Computed values

| crystal | space group | system | method | remark | result |
|---|---|---|---|---|---|
| atomic I adsorbed on Ru(0001) precovered with 3.1 Me-amd per nm² | - | 1.59 nm² cell, Me-amd: N,N'-dimethylacetamidinate | optB88-vdW//rev-vdW-DF2 | the same calculation in rev-vdW-DF2 missed its lab check on clean surfaces | Ead (negative = bound) -3.12 eV |
| the reaction Al(dmap)I* → Al(dmap)* + I* on Al/Cu-terminated η2-CuAl(001) (axes b < c < a) | - | dmap: 1-dimethylamino-2-propoxide | harmonic transition-state theory on rev-vdW-DF2 | this method missed its lab check on barriers; the saddle has no imaginary mode on a rigid slab | log10 of the forward rate coefficient in s⁻¹ at 200 °C 9.5; log10 of the forward rate coefficient in s⁻¹ at 300 °C 10.0; log10 of the forward rate coefficient in s⁻¹ at 400 °C 10.3 |
| amorphous InGaZnO_x (In/Ga/Zn molar ratio 3/1/1) | - | In atom (neighbours O at 2.09, 2.12, 2.17, 2.24 and 2.25 Å; nearest metal Ga at 2.97 Å; 6.62 Å from the defect) at an O vacancy holding one H (charge 0; as H on metal; the missing O was bonded to 2 In and 2 Zn; nearest metals Zn at 1.9 Å, In at 2.3 Å, In at 2.3 Å, Zn at 2.5 Å and Zn at 3.1 Å) | r2SCAN meta-GGA | a learned potential made the glass; it may ionize in a larger cell; this form is never the stable one in HSE06 | s contribution to the local spin moment in the PAW sphere 0.004 electrons; p-projected spin density integrated over the atomic PAW sphere 0.001 electrons; local d spin magnetization in the PAW sphere 0.000 electrons |
| β-Si3N4 | P63/m | pair made of Ti on the Si site and Mg on the Si site, net spin moment: 0 μB for charge 0, 1 μB for charge -1, metastable defect configuration for charge -1 | HISS | from an extrapolated curve; such values missed their lab check | structural relaxation energy of the q = 0 state from the atomic positions of the q = -1 state 2.36 eV |
| low-cristobalite SiO2(101) with 4.9 F per nm² | - | ligand transfer F* + B(CH3)3 → CH3* + BF(CH3)2, which hands CH3 to a top Si atom (originally bonded to 3 O and 1 F), surface unit cell of 1.63 nm² | transition-state theory on ωB97M-V//r²SCAN+rVV10 | r2SCAN+rVV10 missed its lab check on barriers | log10(rate/s⁻¹) per free site, from the gas at 1 Torr and 150 °C -19.8; log10(rate/s⁻¹) per free site, from the gas at 1 Torr and 250 °C -16.1; log10(rate/s⁻¹) per free site, from the gas at 1 Torr and 350 °C -13.7; log10 of the surface reaction rate constant in s⁻¹ at 150 °C, from the adsorbed state -11.8; log10 of the surface reaction rate constant in s⁻¹ at 250 °C, from the adsorbed state -7.6; log10 of the surface reaction rate constant in s⁻¹ at 350 °C, from the adsorbed state -4.8 |
| 180° domain wall on the (110) plane of Pca2_1 Hf0.75Zr0.25O2 | - | with the tetragonal pattern reversed and the polar layers in register, cations ordered with one Zr in each 12-atom cell | LDA on r²SCAN+rVV10 geometries | not checked against measurements | domain-wall energy 172 mJ/m²; domain-wall propagation barrier for one step of the whole wall, O crossing the cation plane 48.3 mJ/m² |
| boron atom adsorbed on the (110) surface of niobium | - | boron coverage of 1.6 nm⁻², most stable position | rev-vdW-DF2 | - | vertical offset of B above the highest atoms of the clean substrate 0.46 Å; shortest B–Nb distance 2.12 Å; QTAIM charge of B -1.17 e |
| layered hexagonal (held flat) GaN with Cr on 8.33% of the cation sites | - | stress-free, one quasi-random Ga44Cr4N48 cell | r²SCAN+rVV10 | - | average Bader charge of Ga 1.71 e; average Bader charge of Cr 1.62 e; average Bader charge of N -1.70 e |